We ran r²SCAN+rVV10 on hexagonal molybdenum triiodide in P6₃/mcm and found that its largest site-resolved magnetic moment is 2.12 Bohr magnetons, its net magnetization is 0.00 T and its E(lowest non-FM order) − E(FM) is -178.5 meV per magnetic atom. We ran r²SCAN+U on orthorhombic vanadium sesquioxide in Cmc2₁ and found that its largest site-resolved magnetic moment is 1.44 Bohr magnetons, its net magnetization is 0.58 T and its E(lowest non-FM order) − E(FM) is 10 meV per magnetic atom. Measurements on V2O3 (phase not stated) find an ordered moment of 1.2 μB (for V, antiferromagnetic insulating phase).